Calculated properties

When the reaction O-H* + ZrBr4 → O-ZrBr3* + HBr (first ligand exchange) on α-cristobalite SiO2(101) with 4.9 single silanols per nm² (1.63 nm² cell) is calculated with transition-state theory on HSE06-D3(BJ)//r²SCAN+rVV10 (remark: r2SCAN+rVV10 missed its lab check on barriers), the log10 of the pseudo-first-order rate constant (s⁻¹) for reaction of a free site with the gas at 1 Torr and 300 °C is 4.0, the log10 of the pseudo-first-order rate constant (s⁻¹) for reaction of a free site with the gas at 1 Torr and 400 °C is 3.3, the log10 k for the surface reaction of the adsorbed reactant (k in s⁻¹, 100 °C) is 4.1, the log10 k for the surface reaction of the adsorbed reactant (k in s⁻¹, 200 °C) is 5.9, the log10 k for the surface reaction of the adsorbed reactant (k in s⁻¹, 300 °C) is 7.1 and the log10 k for the surface reaction of the adsorbed reactant (k in s⁻¹, 400 °C) is 7.9.